Simulation summary

[r²SCAN+rVV10] (130)-oriented orthorhombic CsCuSc₂Se₄ surface (Cmcm): surface energy = 0.5 J/m²
[r²SCAN+U] cubic Ca₃Mo₂Si₃O₁₂ (Ia3̄d): largest atomic moment = 1.77 μB, magnetisation = 0.00 T, lead of parallel spins over the best other order = -4 meV per magnetic atom
[HSE] rhombohedral ordered In₀.₆Ga₀.₄As (R3m): calculated band gap = 0.4 eV
[r²SCAN] monoclinic B₁₁N₁₀ (P2/m), no spin: calculated band gap = 1.9 eV
[r²SCAN+rVV10] orthorhombic Zr₃Te₇ (Pmmn): calculated band gap = 0.0 eV
[r²SCAN+rVV10] trigonal MgAl₄O₂N₄H₂ (P3̄m1): energy of formation = -1.8 eV per atom
[r²SCAN+D4] Bi2Se2S (R-3m): density = 7.13 g/cm³, energy above competing phases = -2 meV/atom
[r²SCAN] BaMgIr (P4/nmm): bulk modulus = 41 GPa
[r²SCAN+rVV10] orthorhombic KBaHgSeSF (Pmmn): shear modulus = 19 GPa, Young's modulus = 51 GPa
[GGA-PBEsol] Ca2La3Ge3 (P63/mcm) (remark: the magnetic order is undecided): largest atomic moment = 0.06 μB, magnetisation = 0.03 T, size of the spin polarisation at Fermi level = 12 %
[r²SCAN] (010)-oriented orthorhombic silver copper selenide surface (Cmcm) (remark: perhaps lowered by a distortion): surface energy = 0.3 J/m²
[HSE] orthorhombic perovskite barium plutonate: calculated band gap = 2.8 eV
[an optimally tuned hybrid] triclinic K₇SmIrTa₇O₂₄ (P1) (remark: 4f levels left out): calculated band gap = 2.3 eV
[the study of doping limits (r²SCAN, against HSE06's band edges)] tetragonal CuGaI₄ (I4̄): p-type doping limit above the valence-band top = -0.10 eV, n-type doping limit below the conduction-band bottom = 1.45 eV
[r²SCAN+rVV10] Pb2Bi2Cu2O4TeSe (P4/nmm), (001) surface: surface energy = 0.2 J/m²
[r²SCANh] monoclinic Cs₂Cd₂O₃ (P2₁/c): calculated least direct gap = 2.02 eV, density = 6.22 g/cm³, energy above competing phases = 14 meV/atom
[r²SCAN] Ta35WN18 (P1): density = 15.71 g/cm³, energy above competing phases = 33 meV/atom, cohesive energy = 7.90 eV/atom, states at Fermi level = 0.40 per eV per atom
[r²SCAN] monoclinic Tl₂In₃Re₅O₂₀ (C2/c): density = 6.21 g/cm³, energy above competing phases = 116 meV/atom, cohesive energy = 5.14 eV/atom
[r²SCAN+U (on a learned potential's structures, which DFT didn't relax again where its forces were small, with any size correction from that potential's own relaxations)] monoclinic BaMn₃(P₂O₇)₂ (P2₁/c): migration barrier for interstitial H along the easiest path = 0.64 eV
[r²SCAN] V3S (I-42m): shear modulus = 104 GPa, Young's modulus = 267 GPa
[r²SCAN] CaAl2ThO6 (Pmc21): shear modulus = 119 GPa, Young's modulus = 296 GPa
[HSE] rhombohedral Ca₁₃Bi₃Se₄I₉ (R3): calculated least direct gap = 2.00 eV
[r²SCAN] Sc4CoIr (F-43m) (remark: the magnetic order is undecided): largest atomic moment = 0.94 μB, magnetisation = 0.04 T, size of the spin polarisation at Fermi level = 8 %, lead of parallel spins over the best other order = 1 meV per magnetic atom
[r²SCAN] hexagonal Hf₂Ta₂B₂C₃ (P6̄m2): calculated band gap = 0.0 eV